Calculated properties

| Compound | Space group | Functional | V/N [Å³ per atom] |
|---|---|---|---|
| In₃GaN₂As₂ | Cm | SevenNet-0 (machine-learned potential) | 21 |
| V2Cr3 | I4/mmm | DFT-PBEsol | 12 |